Formula & Symmetry & Theory & Result \\
\hline
PuScCa₂O₆ & #14 & r2SCAN+U & energy above hull 21 meV/atom; density 5.86 g/cm³ \\
K2LiCeCl6 & P21/c & HSE06 & calculated band gap 4.8 eV \\
SnRhS & #14 & r2SCAN shifted to the HSE06 gap & refractive index at 589 nm (at 49° from c) 3.67; refractive index at 589 nm (at 27° from a) 4.80; refractive index at 589 nm (along b) 4.93 \\
MnP-type RuP & - & r2SCAN & bulk modulus 207 GPa \\
VCsCl₃ & #194 & r2SCAN+U+rVV10 & field gradient Vzz (Cs) 3.14 ×10²¹ V/m²; field gradient's asymmetry (Cs) 0.00; quadrupole coupling size (Cs) 0.260 MHz; highest NQR line (Cs) 0.056 MHz; field gradient Vzz (V) -0.29 ×10²¹ V/m²; field gradient's asymmetry (V) 0.00 \\
ZnNbSc₂ & #123 & r2SCAN & colour CIELAB (L*) 78; colour CIELAB (a*) 2; colour CIELAB (b*) 4; colour CIELAB (C*) 4 \\
Cd₂Na₂TeO₆ & #12 & r2SCAN & mean Bader charge (Na) 0.89 e; mean Bader charge (Cd) 1.28 e; mean Bader charge (Te) 3.33 e; mean Bader charge (O) -1.28 e \\
ZnMg₂BaSi & #107 & r2SCAN & energy of formation -0.3 eV per atom \\
Np₂LiKBr₈ & #2 & r2SCAN+rVV10 shifted to the HSE06 gap & onset of direct absorption at 1 per μm 3.29 eV; calculated onset above band gap 0.11 eV; onset of direct absorption at 10 per μm 3.66 eV; direct absorption at 589 nm 0.00 per μm; efficiency of an ideal solar cell 0.5 μm thick by direct absorption 2.2 % \\
IrMgNaO₄ & #74 & r2SCAN & electron density of states mass 9.1 m_e; effective density of conduction states at 300 K 6.9e+20 per cm³; distance to the next conduction band of its spin 0.20 eV; hole mass 1.6 m_e; hole density of states mass 7.1 m_e; effective density of valence states at 300 K 4.7e+20 per cm³ \\
Ta3MoSe2S6 & Imm2 & r2SCAN+rVV10 & field gradient Vzz (Mo) -7.46 ×10²¹ V/m²; field gradient's asymmetry (Mo) 0.03; quadrupole coupling size (Mo) 3.97 MHz; highest NQR line (Mo) 1.19 MHz; field gradient Vzz (Se) -11.3 ×10²¹ V/m²; field gradient's asymmetry (Se) 0.67 \\
InMnTlI₄ & #11 & r2SCAN+U+rVV10 & field gradient Vzz (Tl) 8.18 ×10²¹ V/m²; field gradient's asymmetry (Tl) 0.47; field gradient Vzz (Mn) 1.42 ×10²¹ V/m²; field gradient's asymmetry (Mn) 0.24; quadrupole coupling size (Mn) 11.4 MHz; highest NQR line (Mn) 3.37 MHz \\
Y3IrGa3Si2 & P-62m & r2SCAN & unscreened plasma energy of free electrons 2.99 eV; least unscreened plasma energy over polarisations 2.81 eV; lowest plasmon 15.22 eV; sunlight absorbed by an opaque piece 51 %; daylight through a 10 nm film 22 %; width of hyperbolic range 0.00 eV \\
NbCoTe₂ & #64 & r2SCAN + spin-orbit coupling & orbital moments (spins along b, Co) 0.062 μB; orbital moments (spins along b, Nb) -0.005 μB; orbital moments (spins along c, Co) 0.050 μB; orbital moments (spins along c, Nb) -0.002 μB \\
La6InSb2Te3 & C2/m & r2SCAN+rVV10 & elastic constant (C11) 127 GPa; elastic constant (C12) 16.8 GPa; elastic constant (C13) 19.8 GPa; elastic constant (C22) 88.7 GPa; elastic constant (C23) 60.1 GPa; elastic constant (C33) 89.0 GPa \\
PdBa₂F₆ & #64 & r2SCAN + spin-orbit coupling & r2SCAN gap with the coupling 2.15 eV \\